First-principles data

Crystal & Space group & System & Theory & Remark & Result & expt. \\
\hline
cobalt disilicide & I4/mcm, No. 140 & 4.5 GPa & DFT (r2SCAN) & - & lattice constant a 5.396 Å; c lattice constant 4.766 Å; crystal density 5.509 g/cm^3; mean NN distance 2.355 Å; shortest bond length from Si to its first coordination sphere 2.355 Å; longest Si–neighbour distance in the first coordination sphere 2.419 Å & CoSi2 (cubic, Fm-3m) at ambient pressure: density = 5 g/cm³ \\
MgGe₂ & R3̄m, No. 166 & - & DFT (r2SCAN) & - & enthalpy of formation -0.05 eV/atom & - \\
Sn₄Se₃Te & R3̄m, No. 166 & (0001) in-plane biaxial strain of +0.75% & PET-OMat-S (machine-learned potential) & - & lowest zone-centre optic mode frequency (negative when imaginary) -42.69 1/cm & - \\
Ta₃NbHf₂C₆ & P3m1, No. 156 & - & PET-OMAD-S (machine-learned potential) & without LO-TO splitting & maximum zone-center phonon frequency (no LO-TO splitting) 696 1/cm & - \\
KAgZn3O4 & Cm & +2.4% biaxial strain in the (010) plane & MACE-MPA-0 (machine-learned potential) & without LO-TO splitting & maximum zone-center phonon frequency (no LO-TO splitting) 504 1/cm & - \\
Ga₃In₂Bi₅ & I4̄m2, No. 119 & - & r²SCAN+SOC & - & density of states within about 0.2 eV of the Fermi energy 0.116 states/eV per atom & - \\
Co₃PtN & Pm3̄m, No. 221 & (001) in-plane biaxial strain of +2% & DFT (r2SCAN) & without LO-TO splitting & maximum zone-center phonon frequency (no LO-TO splitting) 670 1/cm & - \\
Cd₃HgS₃Te & P3m1, No. 156 & - & Stillinger-Weber (force field) & without LO-TO splitting & maximum zone-center phonon frequency (no LO-TO splitting) 363 1/cm & - \\
CaMg₃La₂ & P4/mmm, No. 123 & - & hybrid DFT (HSE06) & - & density of states within about 0.2 eV of the Fermi energy 0.691 states/eV per atom & - \\
Lu₃Pd₆Ag₂Au & C2/m, No. 12 & - & PET-OMat-S (machine-learned potential) & - & speed of sound (shear waves, polycrystal) 2.020 km/s; Debye temperature from elastic wave velocities 259.2 K & - \\
γ-TiAl & P4/mmm & - & DFT (r2SCAN) & - & bulk elastic modulus 122 GPa & TiAl (γ, P4/mmm): bulk modulus = 111 GPa \\
ZrSHCl & R3m, No. 160 & uniaxial strain ∥ [11̄00]: +2.4%, transverse dimensions constant & r²SCAN+D3(BJ) & - & lowest zone-centre optic mode frequency (negative when imaginary) 177.4 1/cm & - \\